Calculated properties

r2SCAN gives Ni2In-type MnPtGa a Mn spin magnetic moment ms of 4.04 μ_B.
G0W0 and the Bethe-Salpeter equation, for the lowest exciton, which may be dark or indirect predicts that trigonal CaI₂ (P-3m1) (on the r2SCAN+rVV10 structure) (remark: estimated for the indirect exciton, with the direct one at 5.93 eV) has a theoretical Eg,opt of 5.38 eV. Experimentally, it has a band gap of 6.0 eV.
r²SCAN+D3 gives half-Heusler TiCoSb a c33 of 301 GPa, a c44 of 78.6 GPa and a c66 of 78.6 GPa.
r²SCANh predicts that monoclinic Zn₂P₂S₆ (C2/m) (on the r2SCAN+rVV10 structure) has a theoretical minimum direct band gap of 3.51 eV.
r²SCAN0 predicts that Al has a lattice parameter a of 3.984 angstrom. In experiments on it, a = 4.04 Å (fcc, 298 K).
vdW-DF2 gives cubic UO₂ a U spin magnetic moment ms of 1.71 μ_B. When UO2 (Fm-3m) is measured, the ordered moment is 1.78 μB (fluorite, single crystal, for U, 5 K, neutron diffraction).
BLYP gives RbOs₂O₆ beta-pyrochlore a net magnetization of 0.00 μ_B/atom.
BLYP predicts that hexagonal ReB₄ (P6₃/mmc) has a B0 of 283 GPa.